Calculations on H2 adsorbed on Ru(0001) precovered with 3.1 Me-amd per nm² (1.59 nm² cell, Me-amd: N,N'-dimethylacetamidinate) with r²SCAN+rVV10//rev-vdW-DF2 (remark: the same calculation in rev-vdW-DF2 missed its lab check on clean surfaces; an adsorbed state may be short-lived) yield an energy of adsorption (negative = exothermic) of -0.50 eV.
Calculations on MoF6 on O/Mo(321) at an O precoverage of 10.8 atoms/nm² (cell cross-section 1.11 nm^2) with RPBE//rev-vdW-DF2 (remark: the same calculation in rev-vdW-DF2 missed its lab check on clean surfaces; the layer rearranges into a higher form than its reference, and a lower one may exist; it may split as it lands) yield an energy of adsorption (negative = exothermic) of -0.33 eV.